Computed values

α-MgSO$_4$ / GGA-PBEsol / maximum first-shell bond length around oxygen: 1.506 Å
monoclinic Cd$_3$Se$_3$O$_{10}$ (P2$_1$, no. 4), -4.5% biaxial strain in the (010) plane / GGA-PBEsol / maximum first-shell bond length around oxygen: 1.764 Å / lattice strain Δd/d$_0$ of the (010) planes: 3.619 %
orthorhombic BaTiO$_3$ (Amm2, no. 38), -0.75% uniaxial strain along [001] / GGA-PBEsol / maximum first-shell bond length around oxygen: 1.992 Å / avg. transverse strain ε$_T$: 0.102 %
orthorhombic ZnIn$_2$O$_4$ (Pnma, no. 62), +2.4% uniaxial strain along [100] / GGA-PBEsol / maximum first-shell bond length around oxygen: 2.248 Å / avg. transverse strain ε$_T$: -1.036 %
orthorhombic ordered W$_{0.75}$Mo$_{0.25}$O$_3$ (Amm2, no. 38), -1.2% uniaxial strain along [010] / r²SCAN / maximum first-shell bond length around oxygen: 1.897 Å / avg. transverse strain ε$_T$: 0.449 %
ferroelectric orthorhombic HfO$_2$ / GGA-PBEsol / maximum first-shell bond length around oxygen: 2.220 Å
orthorhombic MgCd$_2$ZnO$_4$ (Amm2, no. 38), -2.4% biaxial strain in the (001) plane / GGA-PBEsol / maximum first-shell bond length around oxygen: 2.190 Å / lattice strain Δd/d$_0$ of the (001) planes: 3.564 %
orthorhombic Sn$_3$ZnO$_4$ (Pmm2, no. 25), +2% biaxial strain in the (001) plane / PBE+D3(BJ) / maximum first-shell bond length around oxygen: 2.277 Å / lattice strain Δd/d$_0$ of the (001) planes: -1.260 %